Computed values

- ReRbCsS<sub>4</sub> (No. 11): r2SCAN+rVV10 computed bandgap 0.00 eV